When LiAg7Cd4Ge4S16 (P1) is calculated with r2SCANh, the total magnetic moment per atom is 0.00 μ_B/atom.
We ran r2SCAN on Cu2SnTeS2 (Imm2) and found that its total magnetic moment per atom is 0.00 μ_B/atom.
We ran HSE06 on CsGaO₂ (Fd3̄m) and found that its total magnetic moment per atom is 0.00 μ_B/atom.
When TmCoSi (Pnma) is calculated with r2SCAN (remark: 4f moments left out), the total magnetic moment per atom is 0.00 μ_B/atom.
We ran r2SCAN on NaAlTi₃O₈ (Cm) and found that its total magnetic moment per atom is 0.00 μ_B/atom.
We ran r2SCAN on half-Heusler ScAuSn and found that its total magnetic moment per atom is 0.00 μ_B/atom.
When FeRh₄Si₂ (Pnma) is calculated with r2SCAN, the total magnetic moment per atom is 0.56 μ_B/atom.
We ran r2SCAN on PtCu5Al2 (Pbam) and found that its total magnetic moment per atom is 0.00 μ_B/atom.